Simulation summary

Task: estimate the r2SCAN-D4//ωB97X-D3(BJ) result for the CoF$_2$ + H⁺ + 2e⁻ channel in the electron ionization of gas-phase CoHF$_2$ (remark: not checked against measurements).
Answer: thermochemical reaction threshold ΔE(0 K) 15.35 eV

Q: What does PBE0-D3(BJ)//ωB97X-D3(BJ) give for the gas-phase ion-pair formation e⁻ + Ru(CO)2(PF3) → Ru(CO)2⁺ + PF3⁻ + e⁻ (remark: not checked against measurements)?
A: The thermochemical reaction threshold ΔE(0 K) is 9.29 eV.

Task: estimate the PBE0-D3(BJ)//ωB97X-D3(BJ) result for the gas-phase dissociative electron attachment e⁻ + Rh(C2H4)(CO) → Rh(C2H4)⁻ + CO (remark: not checked against measurements).
Answer: thermochemical reaction threshold ΔE(0 K) 1.41 eV

Task: estimate the CCSD(T)//ωB97X-D3(BJ) result for the gas-phase dissociative ionization e⁻ + TeH(SiMe3) → TeH + SiMe3⁺ + 2 e⁻ (remark: not checked against measurements).
Answer: thermochemical reaction threshold ΔE(0 K) 9.14 eV

Q: What does CCSD(T)//ωB97X-D3(BJ) give for the gas-phase dissociative electron attachment e⁻ + SiH2(NMe2)2 → SiH2(NMe2) + NMe2⁻ (remark: not checked against measurements)?
A: The thermochemical reaction threshold ΔE(0 K) is 3.50 eV.

Q: What does r2SCAN-D4//ωB97X-D3(BJ) give for the gas-phase dissociative ionization e⁻ + SnEt → Sn⁺ + C2H5 + 2 e⁻ (remark: not checked against measurements)?
A: The thermochemical reaction threshold ΔE(0 K) is 9.13 eV.

Q: What does PBE0-D3(BJ)//ωB97X-D3(BJ) give for the ionizing electron–Ru(CO)$_4$(NH$_3$) collision producing Ru(CO)$_4$ + NH$_3$⁺ + 2e in the gas phase (remark: not checked against measurements)?
A: The thermochemical reaction threshold ΔE(0 K) is 10.93 eV.

Task: estimate the r2SCAN-D4//ωB97X-D3(BJ) result for the gas-phase ion-pair formation e⁻ + Si(tBu)Cl2 → Si(tBu)Cl⁺ + Cl⁻ + e⁻ (remark: not checked against measurements).
Answer: thermochemical reaction threshold ΔE(0 K) 7.90 eV

Q: What does ωB97M-V//ωB97X-D3(BJ) give for the gas-phase dissociative ionization e⁻ + Rh(C5Me5)(CO) → Rh(C5Me5) + CO⁺ + 2 e⁻ (remark: not checked against measurements; a ground state's spin is unsure)?
A: The thermochemical reaction threshold ΔE(0 K) is 16.08 eV.

Q: What does B2GP-PLYP-D3(BJ)//ωB97X-D3(BJ) give for the gas-phase ion-pair formation e⁻ + AlCl2(OMe) → AlCl(OMe)⁺ + Cl⁻ + e⁻ (remark: not checked against measurements)?
A: The thermochemical reaction threshold ΔE(0 K) is 8.73 eV.

Q: What does B2GP-PLYP-D3(BJ)//ωB97X-D3(BJ) give for the gas-phase dissociative ionization e⁻ + TiCp2 → TiCp + Cp⁺ + 2 e⁻ (remark: not checked against measurements; a ground state's spin is unsure)?
A: The thermochemical reaction threshold ΔE(0 K) is 13.08 eV.

Task: estimate the B2GP-PLYP-D3(BJ)//ωB97X-D3(BJ) result for the gas-phase dissociative electron attachment e⁻ + GeH3(SMe) → GeH2(SMe)⁻ + H (remark: not checked against measurements).
Answer: thermochemical reaction threshold ΔE(0 K) 1.44 eV